Simulation summary

Compound & Space group & Method & ΔH$_{f}$ [eV per atom] \\
\hline
tetragonal AuNiHf & I4mm & DFT-r2SCAN & -0.55 \\
MoP3S2 & P2/m & r2SCAN+rVV10 & -0.44 \\
brannerite-type V$_{2}$CoO$_{6}$ & - & DFT-r2SCAN & -2.24 \\
orthorhombic RuFeP & Pnma & DFT-r2SCAN & -0.39 \\
orthorhombic Al$_{2}$PdS$_{4}$ & Fddd & DFT-r2SCAN & -0.94 \\
double perovskite Ba2CdWO6 & Fm-3m & PBE0 & -2.44 \\
trigonal Mg$_{3}$Li$_{3}$As$_{2}$P & P3m1 & DFT-r2SCAN & -0.89 \\
CeRh6Sb & Fm-3m & DFT-PBE & -0.42 \\
cubic Pd$_{2}$NiLi & Fm-3m & DFT-r2SCAN & -0.18 \\
TmOs2 & P63/mmc & DFT-PBE & -0.35 \\
Ba$_3$HfSb$_2$Se$_3$Sr & R3m, #160 & DFT-HSE06 & -1.71 \\
hexagonal AlRbC$_{4}$ & P6$_{2}$22 & DFT-r2SCAN & 0.25 \\